Computed values

r²SCAN predicts that SnY2S5 (space group #44) has a formation enthalpy of -1.65 eV atom⁻¹.
HSE06 predicts that BeLi2S2 (space group #122) has a formation enthalpy of -1.30 eV atom⁻¹.
r²SCAN gives ilmenite-type MgSnO3 (space group R-3) a formation enthalpy of -2.31 eV atom⁻¹.
r²SCAN gives Li4NaF5 (space group #12) a formation enthalpy of -3.11 eV atom⁻¹.
PBEsol predicts that Pt3ScB (space group #99) has a formation enthalpy of -0.83 eV atom⁻¹.
r²SCAN predicts that TeSe2 (space group #5) has a formation enthalpy of -0.01 eV atom⁻¹.
r²SCAN gives rock-salt BaS (space group Fm-3m) a formation enthalpy of -2.43 eV atom⁻¹. In experiments on it, the formation enthalpy is -463.6 kJ/mol (298.15 K, solution calorimetry and equilibria).
r²SCAN gives ScMn2Pd9 (space group P4/mmm) a formation enthalpy of -0.53 eV atom⁻¹.
r²SCAN gives Ca5B3O9F (space group #8) a formation enthalpy of -3.23 eV atom⁻¹.
r²SCAN gives TbPbF5 (space group #156) a formation enthalpy of -3.59 eV atom⁻¹.
r²SCAN gives RhFe5O9 (space group #158) a formation enthalpy of -1.54 eV atom⁻¹.
r²SCAN+U gives Ni2Ag3LiO6 (space group #12) a formation enthalpy of -0.83 eV atom⁻¹.
r²SCAN gives NiGeTe (space group #61) a formation enthalpy of -0.18 eV atom⁻¹.
r²SCAN gives AgCuP4 (space group #7) a formation enthalpy of -0.08 eV atom⁻¹.
r²SCAN+U predicts that NiMn5O12 (space group Cmmm) has a formation enthalpy of -1.62 eV atom⁻¹.
r²SCAN gives KCs3Si4As4Te4 (space group #215) a formation enthalpy of -0.51 eV atom⁻¹.
r²SCAN gives RbMn4O8 (space group C2/m) a formation enthalpy of -2.07 eV atom⁻¹.
HSE06 gives SnIn2MgO6 (space group #73) a formation enthalpy of -1.88 eV atom⁻¹.
PBE0 predicts that BaCaSiO3CN2 (space group #9) has a formation enthalpy of -2.11 eV atom⁻¹.
HSE06+D3 predicts that BHS (space group #186) has a formation enthalpy of -0.39 eV atom⁻¹.
HSE06 predicts that Be2MgO3 (space group #60) has a formation enthalpy of -2.79 eV atom⁻¹.
r²SCAN predicts that Al3Tl2K2Si3O12Cl (space group #195) has a formation enthalpy of -2.75 eV atom⁻¹.
r²SCAN+rVV10 predicts that CdHgS2 (space group #115) has a formation enthalpy of -0.49 eV atom⁻¹.
HSE06 gives AlMgSm3S7 (space group #173) a formation enthalpy of -1.99 eV atom⁻¹.
r²SCAN predicts that GaCo4Fe3 (space group #229) has a formation enthalpy of -0.22 eV atom⁻¹.
r²SCAN+rVV10 gives phosphoryl fluoride (space group #164) a formation enthalpy of -2.62 eV atom⁻¹.
r²SCANh gives Ni7O8 (space group #225) a formation enthalpy of -1.41 eV atom⁻¹.
LDA gives Ti7Be4PbBa7O26 (space group #8) a formation enthalpy of -3.29 eV atom⁻¹.
r²SCAN gives ScTi3 (space group P63/mmc) a formation enthalpy of 0.07 eV atom⁻¹.
r²SCAN+rVV10 predicts that kesterite-type ZnCu2SiTe4 has a formation enthalpy of -0.21 eV atom⁻¹.
r²SCAN gives Zr8Os (space group R-3) (no spin) a formation enthalpy of -0.13 eV atom⁻¹.
r²SCAN predicts that YNa2SbO (space group #123) has a formation enthalpy of -1.64 eV atom⁻¹.